Computed values

## ZrTi2N [Cmmm]
r²SCAN results
minimum titanium–nitrogen bond distance d_min: 2.05 angstrom
minimum zirconium–nitrogen bond distance d_min: 2.33 angstrom

## W2Ca2N5 [C2/m]
r²SCAN results
minimum tungsten–nitrogen bond distance d_min: 1.77 angstrom
minimum calcium–nitrogen bond distance d_min: 2.32 angstrom